Computed values

[DD-PBE0 on HSE06 geometries] HfO2 (space group Pca21), Sc on Hf's site next to Ta on Hf's site, charge -1, spin 1/2, about C1 symmetry, nucleus: Hf with 7 O at 2.01 to 2.25 Å, 3.9 Å from the atom with the most spin (remark: hardly checked against measurements for such a metal; the electron may be partly the host's own; the isotropic part lacks core polarization): isotropic ¹⁷⁷Hf hyperfine coupling a = 7.82 MHz, axial ¹⁷⁷Hf hyperfine coupling b (A∥ = a + 2b) = 0.55 MHz